Task: estimate the r²SCAN+rVV10 result for wurtzite GaN alloyed with Sr and Zr at 8.33% and 8.33% of the cation sites, respectively (zero external stress, random alloy modelled by one Ga40Sr4Zr4N48 SQS).
Answer: average Born effective charge of Ga perpendicular to the c axis 2.68 e, average Born effective charge of Ga, ∥ c 2.80 e, average Born effective charge of Sr perpendicular to the c axis 2.30 e, average Born effective charge of Sr, ∥ c 2.52 e, average Born effective charge of Zr perpendicular to the c axis 3.89 e and average Born effective charge of Zr, ∥ c 4.41 e

Q: What does r²SCAN+rVV10 give for wurtzite GaN alloyed with Ca and Si at 8.33% and 8.33% of the cation sites, respectively ((0001)-oriented film at 0% biaxial strain, single Ga40Ca4Si4N48 special quasirandom structure)?
A: The average Born effective charge of Ga perpendicular to the c axis is 2.65 e, the average Born effective charge of Ga, ∥ c is 2.78 e, the average Born effective charge of Ca perpendicular to the c axis is 2.16 e, the average Born effective charge of Ca, ∥ c is 2.27 e, the average Born effective charge of Si perpendicular to the c axis is 3.19 e and the average Born effective charge of Si, ∥ c is 3.26 e.